Computed values

- perovskite CsCaH3 in Pm-3m: PBE formation energy from the elements -0.39 eV/atom
- GdZrTaB6 in P63/mmc: r2SCAN formation energy from the elements -0.79 eV/atom
- LiAuS in Fddd: r²SCAN+rVV10 formation energy from the elements -0.79 eV/atom
- Rb4LiFe2O8 in Pmn2_1: r²SCAN+U formation energy from the elements -1.48 eV/atom
- CrSiSe3 in R-3: r²SCAN+rVV10 formation energy from the elements -0.67 eV/atom
- KPt2B2 in I4/mmm: PBE formation energy from the elements -0.06 eV/atom
- Li4Pd3O8 in R-3m: r2SCAN formation energy from the elements -1.12 eV/atom
- Rb3TmF6 in Fm-3m: r2SCAN formation energy from the elements -3.56 eV/atom
- Ce4B2Cl5 in Immm: r2SCAN formation energy from the elements -1.77 eV/atom
- BaAuI in Pnma: r²SCAN+rVV10 formation energy from the elements -1.32 eV/atom
- Li6PdBr8 in Immm: r2SCAN formation energy from the elements -1.43 eV/atom
- Ti5Al11 in I-4m2: r2SCAN formation energy from the elements -0.45 eV/atom
- NaLi2PO4 in Cmc2_1: r2SCAN formation energy from the elements -2.48 eV/atom
- Rb2FeCl6 in I4/mmm: PBE formation energy from the elements -1.30 eV/atom
- Ca(O2)2 in Cmmm: r2SCAN formation energy from the elements -1.14 eV/atom
- Mn2CoAs in I4_1/amd: r2SCAN formation energy from the elements -0.28 eV/atom